First-principles data

According to HSE06, a nearest-neighbor N$_{\mathrm{B}}$–B$_{\mathrm{N}}$ pair in h-BN (at the measured lattice, charge -1, spin 1/2, about C1 symmetry, nucleus: B with 2 N at 1.38 to 1.47 Å and 1 B at 1.60 Å, 1.6 Å from the atom with the most spin) (remark: this charge is never the stable one; in a test radical the isotropic part was over 25% off the all-electron value) has an isotropic component of the boron-11 hyperfine interaction of -5.18 MHz and an A$_{dip}$(¹¹B) (A∥ = A$_{iso}$ + 2A_dip) of 16.5 MHz.